Simulation summary

| Formula | System | Functional | Remark | Result |
|---|---|---|---|---|
| [Ga(H2O)6]^3+ + C5H5N <=> [Ga(C5H5N)(H2O)5]^3+ + H2O (aqueous) | ligand, in any protonation state: pyridine | ωB97M-V/SMD//B3LYP-D4 with 12 explicit outer waters | this method missed its lab check; the method's mean absolute error on like measurements is 1.8 log units | log K for binding at 25 °C 4.0; standard reaction free energy ΔG° at 25 °C -22.6 kJ/mol |
| H-terminated Si(100)-(2×1) (one H per dimer atom) vs. a-SiO2 (4.1 OH/nm²) | initial uptake of SiCl4 with no inhibitor, precursor at 10 Pa | transition-state theory on HSE06-D3(BJ)//r2SCAN+rVV10 (no better than guessing on published processes) | r2SCAN+rVV10 missed its lab check on sticking probabilities; first steps on ideal surfaces, not a film's selectivity; one patch of a glass that a learned potential made; the limits are for a further step that takes 1 s or no time; the reference surface relaxed to a lower form; the slab has a lower form; this approach missed its lab check on selectivity; uptake on H-terminated Si may be too high | lower-limit uptake-rate ratio of hydrogen-passivated silicon to SiO2 at 400 °C (log10 scale) -6.7; lower-limit uptake-rate ratio of hydrogen-passivated silicon to SiO2 at 500 °C (log10 scale) -5.7; lower-limit uptake-rate ratio of hydrogen-passivated silicon to SiO2 at 600 °C (log10 scale) -4.9; upper bound on log10 of the ratio of the uptake rate on H-terminated Si to that on SiO2 at 400 °C -3.9; upper bound on log10 of the ratio of the uptake rate on H-terminated Si to that on SiO2 at 500 °C -3.3; upper bound on log10 of the ratio of the uptake rate on H-terminated Si to that on SiO2 at 600 °C -2.8 |